Calculated properties

DFT (PBE) gives Mn2NCl [R-3m] (remark: not the ground state) a density of states within about 0.2 eV of the Fermi level of 0.592 states/eV per atom, a mean Fermi velocity of 2.493 10⁵ m/s and a largest spin moment on one atom of 2.739 μB.

DFT (LDA) gives ScInO3 [R-3] (-0.5% biaxial strain in the (0001) plane) a theoretical band gap of 2.95 eV.

DFT (PBEsol) gives CoWP [Pnma] (+1.8% shear strain between [001] and [100]) (remark: doubtful: the average over energy may be far from the value at the Fermi level itself, and can even change the other way) a density of states within about 0.4 eV of the Fermi level of 0.617 states/eV per atom.

DFT (PBEsol) predicts that Al3PAsSb [Imm2] (remark: doubtful) has an electron effective mass of 0.33 m_e.